At the PBEsol level, Hf3Ti3Ni4Zn2 (I4/mmm) (remark: doubtful: the cell and its end members may not have kept one structure) shows an energy of mixing from Ti3Ni2Zn and Hf3Ni2Zn in the P4/mmm structure of 14.18 meV/atom.